DFT results

Task: estimate the rev-vdW-DF2 result for the reaction CHCCH* → CHC* + CH* on Rh(111).
Answer: transition-state C–C bond length for the bond being broken 1.89 Å, ν‡ (magnitude of the imaginary frequency, fixed slab) 235 cm⁻¹, Bader charge on the adsorbate in the transition state (net) -0.68 e and ZPE correction to Ea,fwd -0.08 eV

Task: estimate the rev-vdW-DF2 result for CCHCHCHC* → CHCHCHC* + C* on N-precovered Ru(0001) (3.9 N/nm²) (A = 1.02 nm²) (remark: the layer rearranges into a higher form than its reference, and a lower one may exist; the search may have missed a lower arrangement of the layer).
Answer: transition-state C–C bond length for the bond being broken 2.30 Å, ν‡ (magnitude of the imaginary frequency, fixed slab) 193 cm⁻¹, Bader charge on the adsorbate in the transition state (net) -1.09 e and ZPE correction to Ea,fwd -0.08 eV